DFT results

crystal, symmetry, case, method, result
Pd2PtAu, P4/mmm, on the lattice of Pd2CoAu, HSE, lowest optical phonon at the zone centre (negative if imaginary) 86.74 cm⁻¹
Mo2Nb2Se5Te3, P3m1, -, r²SCAN+rVV10, net magnetic moment 0.14 μB/atom
IrLi, P-6m2, -, OFR2, formation energy -0.22 eV/atom
Ni3PbSn2, R32, -, GGA-PBEsol, volume 17.3 Å³/atom